compound  space group  system  method  largest shift of a host atom [Å]
ε-triiron nitride  -  neutral interstitial C (C_{i}), 24-atom host supercell  PBEsol  0.077
Hf2SSeTe2  No. 156  neutral interstitial F (F_{i}), 24-atom host supercell  PBE+D3(BJ)  0.405
TiZr2N3  No. 164  neutral interstitial B (B_{i}), 24-atom host supercell  PBE  0.477
GeSiO4  P21  neutral O interstitial, 24-atom cell  PBEsol  0.710
lanthanum oxide  No. 164  neutral native La interstitial (La_{i}), -1% biaxial strain in the (0001) plane, 30-atom supercell  PBEsol  0.290
rhodium  No. 225  neutral native Rh interstitial (Rh_{i}), 27-atom host supercell  PBEsol  0.365
magnesium germanium nitride  No. 156  neutral interstitial O (O_{i}), 36-atom supercell, +2% in-plane biaxial strain, (0001)-oriented in the ordered crystal's frame  PBEsol  0.616
LiSbTi2S6  No. 146  neutral native S interstitial (S_{i}), 30-atom host supercell  PBE  0.634
FeSi-type AuBe  -  neutral interstitial B (B_{i}), 32-atom host supercell  r²SCAN  0.256
ZrBr3  P63/mcm  neutral B interstitial, 24-atom cell  PBE+D3(BJ)  1.055
LaTh3Zn2  No. 42  neutral Zn vacancy (V_{Zn}), 24-atom host supercell  r²SCAN  0.121
Cd2Zn2S3Se  No. 156  neutral native Cd interstitial (Cd_{i}), 32-atom host supercell  PBEsol  0.476
ordered Mg0.5Zn0.5O  No. 166  neutral interstitial Li (Li_{i}), 28-atom host supercell  PBE  0.346
ordered Hf0.75Zr0.25O2  No. 25  neutral O vacancy (V_{O}) (site 2 of 6), 24-atom host supercell  PBE  0.111
Sr4Bi3  No. 220  neutral native Bi interstitial (Bi_{i}), 28-atom host supercell  PBEsol  0.406
YInN2  No. 123  neutral native In interstitial (In_{i}), 32-atom host supercell  PBEsol  0.753
ScIn4AlN6  Cm  neutral Cu interstitial, 36-atom cell  PBE  0.683
rock-salt magnesium oxide  -  neutral interstitial F (F_{i}), 32-atom host supercell  PBEsol  0.767
tungsten diselenide  No. 194  neutral interstitial Li (Li_{i}), -4.5% biaxial strain in the (0001) plane, 24-atom supercell  PBE+D3(BJ)  0.945
Nb8CN7  P-3m1  neutral B interstitial, 32-atom cell  PBE  0.398
TiWAl6  No. 123  neutral interstitial C (C_{i}), 32-atom host supercell  PBE  0.111
Al3As3N8  No. 6  neutral interstitial H (H_{i}), 28-atom host supercell  PBE  0.196
Ca2Ti2MnO8  No. 12  neutral interstitial F (F_{i}), 26-atom host supercell  PBEsol  0.369
LaYAl2O6  No. 44  neutral O vacancy (V_{O}) (site 2 of 3), 60-atom host supercell  PBE  0.042
CaF2-type platinum dialuminide  -  neutral native Pt interstitial (Pt_{i}), 48-atom host supercell  PBEsol  0.092
Pb3ZrTi2O9  P4mm  neutral Ti vacancy (site 2 of 2), 30-atom cell  PBE  0.944
CoNi3Si8  No. 221  neutral native Ni interstitial (Ni_{i}), 24-atom host supercell  PBEsol  0.060
Hf2GeSiO8  No. 82  neutral native O interstitial (O_{i}), 24-atom host supercell  PBE  0.858
In3NPAs  No. 44  neutral interstitial O (O_{i}), 30-atom host supercell  PBEsol  0.621
KBi2  Fd-3m  neutral Bi interstitial, 24-atom cell  PBE  0.885
FeB-type titanium monosilicide  No. 62  neutral native Si interstitial (Si_{i}), 32-atom host supercell  PBE  0.310
Ga5AlN6  No. 8  neutral interstitial Cu (Cu_{i}), 36-atom host supercell  PBEsol  0.143